Simulation summary

Li4H16AsP3C4O12 (P1, no. 1) by HSE06+D3 -> formation energy referenced to the P21/c phases of LiH4PCO3 and LiH4AsCO3 0.490 meV/atom
Li2H8AsPC2O6 (P21, no. 4) by r2SCAN+rVV10 -> formation energy referenced to the P21/c phases of LiH4PCO3 and LiH4AsCO3 0.733 meV/atom